r2SCAN run on Al1 La1 N1 Pt1 in P4/nmm finished: reflectance (450 nm) = 30 %, reflectance (550 nm) = 24 %, reflectance (633 nm) = 26 %, reflectance (650 nm) = 28 %
r2SCAN run on Pt2 Sn2 Sr1 in P2_1/m finished: reflectance (450 nm) = 53 %, reflectance (550 nm) = 64 %, reflectance (633 nm) = 68 %, reflectance (650 nm) = 68 %